Computed values

SnTi3 [Cmcm]
functional: DFT-HSE06
volume per atom: 17.6 Å³ per atom

C14H18Br2At2N2 [P-1], +1.5% [100] uniaxial strain
functional: DFT-r2SCAN
volume per atom: 13.4 Å³ per atom

Bi2GaIn [C2/m]
functional: DFT-PBEsol
volume per atom: 27.1 Å³ per atom

Si7Ge2Sn5 [R3m]
functional: DFT-r2SCAN
volume per atom: 25.5 Å³ per atom

ScAl2Ga2N5 [I-4m2], Imm2 order with 0% unlike pairs
functional: DFT-r2SCAN
volume per atom: 11.6 Å³ per atom

Sc6Mg2O [Fm-3m], -3% equibiaxial strain in (110)
functional: DFT-PBEsol
volume per atom: 19.4 Å³ per atom

Cs2PdH6 [Fm-3m]
functional: SOGGA
volume per atom: 19.2 Å³ per atom

Sn4AuCo2 [R-3m]
functional: DFT-PBEsol
volume per atom: 19.0 Å³ per atom

In5CuNi2 [Imm2]
functional: HSE03
volume per atom: 20.1 Å³ per atom

HgAgRbS2 [I-4m2]
functional: mBEEF
volume per atom: 26.2 Å³ per atom

tricopper antimonide [Pm-3m]
functional: DFT-HSE06
volume per atom: 14.7 Å³ per atom

In2RhCa [Cmcm]
functional: DFT-r2SCAN
volume per atom: 22.3 Å³ per atom